Crystal & Space group & System & Functional & Remark & Result \\
\hline
rutile titanium dioxide & - & Au interstitial defect ($\mathrm{Au_{i}}$) & DD-RSH-CAM & a lower state may be missing; spin-orbit coupling matters here, and is left out; less sure for a partly filled d or f shell; a charge may not be stable; this method missed its lab check & transition level above valence band (+3/+2) 2.21 eV; transition level below conduction band (+3/+2) 1.87 eV; transition level above valence band (+2/+1) 2.26 eV; transition level below conduction band (+2/+1) 1.82 eV \\
zinc blende Si$_{0.5}$Ge$_{0.5}$ & - & Mn interstitial defect ($\mathrm{Mn_{i}}$), ordered-alloy cell, N↑ − N↓ equivalent to 5 μB with defect charge +2 and 4 μB with defect charge +1 & HISS & this method missed its lab check & transition level above valence band (+2/+1) 0.56 eV; transition level below conduction band (+2/+1) 0.79 eV \\
hafnium oxide & Pca2$_1$, no. 29 & Ti on the Hf site (TiHf), most stable configuration of each charge state & DD-r2SCAN & not checked against measurements & transition level above valence band (0/-1) 4.04 eV; pressure coefficient of the transition level's height above the valence band (0/-1) 20 meV/GPa; pressure coefficient of the transition level's depth below the conduction band (0/-1) -8 meV/GPa \\
2H-tungsten diselenide & - & Ag interstitial defect ($\mathrm{Ag_{i}}$) & DD-RSH-CAM & a lower state may be missing; a less sure level; may be too deep; less sure for a partly filled d or f shell; this method missed its lab check & transition level above valence band (+1/0) 1.33 eV; transition level below conduction band (+1/0) 0.18 eV \\
3C-silicon carbide & - & Zr on the C site (ZrC) & r2SCAN with HSE06 band edges & less sure for a partly filled d or f shell & transition level above valence band (+2/+1) 1.44 eV; transition level below conduction band (+2/+1) 0.79 eV; transition level above valence band (+1/0) 1.70 eV; transition level below conduction band (+1/0) 0.53 eV \\
HfZrO4 & Pc & Ti on Hf's site next to interstitial H, an ordered alloy, in its lowest form at each charge & DD-r2SCAN & not checked against measurements & transition level above valence band (0/-2) 4.64 eV; pressure coefficient of the transition level's height above the valence band (0/-2) 10 meV/GPa; pressure coefficient of the transition level's depth below the conduction band (0/-2) 3 meV/GPa \\
Ni atom at an interstitial site inside a suspended 2H-WS$_2$ monolayer & - & - & HSE & the same atoms are lower as another defect; such values missed their lab check & transition level above valence band (+1/0) 0.28 eV; transition level below conduction band (+1/0) 2.08 eV; transition level relative to the vacuum level (+1/0) -5.83 eV \\
corundum (alumina) & - & P on the Al site (PAl) & r2SCAN with HSE06 band edges & the host's gap may be too narrow & transition level above valence band (+2/0) 4.74 eV; transition level below conduction band (+2/0) 3.37 eV; transition level above valence band (0/-1) 6.05 eV; transition level below conduction band (0/-1) 2.06 eV; transition level above valence band (-1/-2) 6.40 eV; transition level below conduction band (-1/-2) 1.71 eV \\
interstitial O in amorphous In2O3 & - & mean over sites & r²SCAN & a learned potential made the glass; not checked against measurements, and a related check on crystals missed & transition level above valence band (0/-2) 0.64 eV \\
Pd_ad on free-standing ML 2H-MoS$_2$ & - & - & HSE & such values missed their lab check & transition level above valence band (+1/0) -0.01 eV; transition level below conduction band (+1/0) 2.24 eV; transition level relative to the vacuum level (+1/0) -6.39 eV \\
hexagonal gallium nitride & - & vacancy–P complex (VN–PN), most stable configuration of each charge state & r²SCAN & its two charges lie on unlike sites or axes; not checked against measurements & transition level above valence band (+1/0) 2.12 eV; pressure coefficient of the transition level's height above the valence band (+1/0) -9 meV/GPa; pressure coefficient of the transition level's depth below the conduction band (+1/0) 45 meV/GPa \\
ferroelectric orthorhombic zirconia & - & Ar interstitial defect ($\mathrm{Ar_{i}}$) & HSE & the carriers may be the host's own; a lower state may be missing; a charge may not be stable; the host's gap may be too narrow; this method missed its lab check & transition level above valence band (0/-1) 4.70 eV; transition level below conduction band (0/-1) 0.83 eV; transition level above valence band (-1/-2) 4.86 eV; transition level below conduction band (-1/-2) 0.67 eV \\
beta-silicon nitride & - & Ag on the Si site (AgSi) & G0W0@r2SCAN + r2SCAN relaxation energies & less sure for a partly filled d or f shell; an unsure finite-size correction; the host's gap may be too narrow; not converged with the cell's size; not checked against measurements & transition level above valence band (-2/-3) 3.56 eV \\
ferroelectric lithium tantalate & - & Ru on the Ta site (RuTa) & HSE & less sure for a partly filled d or f shell; the host's gap is unsure & transition level above valence band (+1/0) 1.27 eV; transition level below conduction band (+1/0) 4.21 eV; transition level above valence band (0/-1) 2.80 eV; transition level below conduction band (0/-1) 2.69 eV; transition level above valence band (-1/-2) 3.50 eV; transition level below conduction band (-1/-2) 1.98 eV \\
zinc blende cadmium sulfide & F$\bar{4}$3m, no. 216 & Ru on the Cd site (RuCd) & HSE & less sure for a partly filled d or f shell & transition level above valence band (+2/+1) 0.73 eV; transition level below conduction band (+2/+1) 1.38 eV; transition level above valence band (+1/0) 1.08 eV; transition level below conduction band (+1/0) 1.03 eV \\
Ta_Mo with adjacent adsorbed H in monolayer 2H-MoTe$_2$ without substrate & - & - & rev-vdW-DF2 & the same atoms are lower as another defect; such values missed their lab check & transition level above valence band (0/-1) 1.39 eV; transition level below conduction band (0/-1) -0.29 eV; transition level relative to the vacuum level (0/-1) -3.69 eV \\
hexagonal lanthanum oxide & - & Ni interstitial defect ($\mathrm{Ni_{i}}$) & r2SCAN with HSE06 band edges & a lower state may be missing; less sure for a partly filled d or f shell; r2SCAN misplaces the host's 4f levels; a charge may not be stable; the host's gap may be too narrow & transition level above valence band (+3/+2) 0.83 eV; transition level below conduction band (+3/+2) 4.45 eV \\
substitutional Ta on the Zr site in freestanding 1T-ZrSe$_2$ monolayer & - & - & r2SCAN+rVV10 + SOC & such values missed their lab check & transition level above valence band (-1/-2) 1.03 eV; transition level below conduction band (-1/-2) -0.34 eV; transition level relative to the vacuum level (-1/-2) -4.81 eV \\
an adatom of Bi on free-standing monolayer 1T-SnS2 & - & - & dielectric-dependent range-separated hybrid r2SCAN & depends on the cell's size; such values missed their lab check & transition level above valence band (0/-1) 3.09 eV; transition level below conduction band (0/-1) 0.49 eV; transition level relative to the vacuum level (0/-1) -4.93 eV \\
indium gallium zinc oxide & R3m, no. 160 & Pb on the Ga site (PbGa) & HSE & spin-orbit coupling matters here, and is left out; a lower state may be missing; a charge may not be stable; the host's gap may be too narrow; this method missed its lab check & transition level above valence band (+1/0) 2.59 eV; transition level below conduction band (+1/0) 0.44 eV; transition level above valence band (0/-1) 2.73 eV; transition level below conduction band (0/-1) 0.31 eV \\
cubic BAs & F-43m & interstitial W & HSE & a lower state may be missing; spin-orbit coupling matters here, and is left out; less sure for a partly filled d or f shell; this method missed its lab check & transition level above valence band (+1/0) 0.67 eV; transition level below conduction band (+1/0) 1.16 eV \\
α-quartz silica & P3$_2$21, no. 154 & Si interstitial ($\mathrm{Si_{i}}$), total magnetization (μB): 0 for q = +4, 1 for q = +3, metastable minimum for q = +3 & DD-r2SCAN & one charge is never the lowest (negative U); an unsure charge correction & transition level above valence band (+4/+3) 4.75 eV; transition level below conduction band (+4/+3) 5.83 eV \\
Se on Mo's site in free-standing monolayer MoSSe (Janus 2H) & - & - & r2SCAN+rVV10 & such values missed their lab check & transition level above valence band (-1/-2) 2.28 eV; transition level below conduction band (-1/-2) -0.61 eV; transition level relative to the vacuum level (-1/-2) -3.60 eV \\
diamond cubic Si & Fd-3m & Sn on Si's site next to interstitial H, net spin 1 μB at charge 0 and 0 μB at charge -1 & DD-r2SCAN & one charge is never the lowest (negative U) & transition level above valence band (0/-1) 0.58 eV; transition level below conduction band (0/-1) 0.56 eV \\
C & Fd-3m & interstitial N, in its lowest form at each charge & DD-r2SCAN & - & transition level above valence band (+1/0) 0.70 eV; pressure coefficient of the transition level's height above the valence band (+1/0) 0 meV/GPa; pressure coefficient of the transition level's depth below the conduction band (+1/0) 5 meV/GPa \\
substitutional defect Mg_Ga in an unsupported GaS sheet one monolayer thick & - & - & HSE & such values missed their lab check & transition level above valence band (+1/0) 0.86 eV; transition level below conduction band (+1/0) 2.38 eV; transition level relative to the vacuum level (+1/0) -5.92 eV; transition level above valence band (0/-1) 1.40 eV; transition level below conduction band (0/-1) 1.83 eV; transition level relative to the vacuum level (0/-1) -5.37 eV \\
α-antimony telluride & - & Sn on the Te site (SnTe), 6c Wyckoff site, 3 Sb neighbors, mean distance 3.00 Å & r2SCAN+rVV10 with HSE06 band edges + a hydrogenic model with r2SCAN's band mass & an unsure finite-size correction; a lower state may be missing; spin-orbit coupling matters here, and is left out; this method missed its lab check & transition level above valence band (0/-1) 0.00 eV; transition level below conduction band (0/-1) 0.43 eV; transition level above valence band (-1/-2) 0.00 eV; transition level below conduction band (-1/-2) 0.43 eV \\
ordered In$_{0.75}$Al$_{0.25}$As & P$\bar{4}$3m, no. 215 & Cr on the In site (CrIn), chemically ordered alloy & HSE & spin-orbit coupling matters here, and is left out; less sure for a partly filled d or f shell; a charge may not be stable; this method missed its lab check & transition level above valence band (+1/0) 0.04 eV; transition level below conduction band (+1/0) 1.00 eV \\
magnesium oxide & Fm$\bar{3}$m, no. 225 & Pd on the Mg site (PdMg), most stable configuration of each charge state & r²SCAN & not checked against measurements & transition level above valence band (0/-1) 3.67 eV; pressure coefficient of the transition level's height above the valence band (0/-1) 29 meV/GPa; pressure coefficient of the transition level's depth below the conduction band (0/-1) 32 meV/GPa \\
Ni at the Pd site of monolayer PdSe$_2$ in the pentagonal phase (free-standing) & - & - & dielectric-dependent range-separated hybrid r2SCAN & such values missed their lab check & transition level above valence band (0/-1) 2.59 eV; transition level below conduction band (0/-1) 0.21 eV; transition level relative to the vacuum level (0/-1) -3.71 eV \\
OH on S's site in free-standing monolayer 1T-HfS2 & - & - & r2SCAN+rVV10 + SOC & a shallow level, mostly set by the cell's size; depends on the cell's size; such values missed their lab check & transition level above valence band (+1/0) 1.35 eV; transition level below conduction band (+1/0) 0.21 eV; transition level relative to the vacuum level (+1/0) -5.29 eV \\
cubic scandium oxide & Ia$\bar{3}$, no. 206 & Cr on the Sc site (CrSc), site 8a, first coordination shell 6 × O, average site–O distance 2.12 Å & HSE & less sure for a partly filled d or f shell; the host's gap may be too narrow; this method missed its lab check & transition level above valence band (+2/+1) 0.41 eV; transition level below conduction band (+2/+1) 5.31 eV; transition level above valence band (+1/0) 1.39 eV; transition level below conduction band (+1/0) 4.32 eV; transition level above valence band (0/-1) 4.73 eV; transition level below conduction band (0/-1) 0.99 eV \\